DFT results

Mo3Si (Pm-3n), randomly placed interstitial O atoms, 3.1 per 100 lattice sites by DFT (PBEsol) (remark: the interstitials may not be on their most stable site) → root mean square deviation (RMSD) of atomic positions from the lattice sites 0.10 Å, ε₁,max over all cells, relative to the perfect crystal at equal volume, ±2 points 0.5 %, mean number of silicon neighbours around an interstitial 1, mean number of molybdenum neighbours around an interstitial 3.4
Ir (Fm-3m), randomly placed Ta atoms on Ir sites, 2.9 per 100 lattice sites by DFT (PBEsol) → root mean square deviation (RMSD) of atomic positions from the lattice sites 0.02 Å, ε₁,max over all cells, relative to the perfect crystal at equal volume, ±2 points 0.1 %
cubic copper (Cu) (Fm$\bar{3}$m), In randomly substituted for Cu, 5.8 defects per 100 lattice sites by DFT (PBEsol) → root mean square deviation (RMSD) of atomic positions from the lattice sites 0.10 Å, ε₁,max over all cells, relative to the perfect crystal at equal volume, ±2 points 0.3 %
W (Im-3m), randomly placed Pd atoms on W sites, 3.0 per 100 lattice sites by DFT (PBEsol) → root mean square deviation (RMSD) of atomic positions from the lattice sites 0.02 Å, ε₁,max over all cells, relative to the perfect crystal at equal volume, ±2 points 0.1 %
tetragonal copper dialuminide (CuAl$_{2}$) (I4/mcm), Cl randomly substituted for Al, 2.9 defects per 100 lattice sites, i.e. 4% of the Al sublattice by DFT (PBEsol) (remark: many defects may have changed form on relaxing) → root mean square deviation (RMSD) of atomic positions from the lattice sites 0.24 Å, ε₁,max over all cells, relative to the perfect crystal at equal volume, ±2 points 0.5 %
cubic scandium trialuminide (Al$_{3}$Sc) (Pm$\bar{3}$m), Ir randomly substituted for Al, 12.0 defects per 100 lattice sites, i.e. 16% of the Al sublattice by DFT (PBEsol) → root mean square deviation (RMSD) of atomic positions from the lattice sites 0.11 Å, ε₁,max over all cells, relative to the perfect crystal at equal volume, ±2 points 0.3 %
cubic molybdenum (Mo) (Im$\bar{3}$m), Pt randomly substituted for Mo, 12.0 defects per 100 lattice sites by DFT (PBEsol) → root mean square deviation (RMSD) of atomic positions from the lattice sites 0.11 Å, ε₁,max over all cells, relative to the perfect crystal at equal volume, ±2 points 0.5 %